SiGe5N8 (space group Pm) ((010)-plane biaxial strain: -3%, cell clamped out of plane) was studied in TPSS, where its calculated band gap equals 3.19 eV.
Within GGA-PBE, TaNbO4 (space group Pmn2_1) (remark: doubtful: it includes the strain energy of another functional's geometry) is found to have a formation energy of -2.57 eV per atom.